Simulation summary

[PBE+D3(BJ)] Sb2 Se3 [Pnma, No. 62], 2D form, 1-layer-thick film: mean distance to the nearest neighbour = 2.714 Å, height between the outermost atoms = 6.207 Å, lattice constant a = 3.993 Å, lattice constant b = 9.784 Å
[PBE+D4] In2Al2P3As [Pmm2]: volume = 23.5 Å³/atom
[r2SCAN] Si2 Ti1 (010) surface [Immm, No. 71], t_film = 5.1 Å: work function = 4.27 eV; vs measured: Si2 Ti1 (Fddd): work function 3.95 eV
[PBEsol] F1 K1, (110) surface slab, roughly 11 Å in thickness, outermost K sites occupied by Ag: mean distance to the nearest neighbour = 2.473 Å, height between the outermost atoms = 8.903 Å, distance from a replaced site to the nearest atom of the rest of the film = 2.359 Å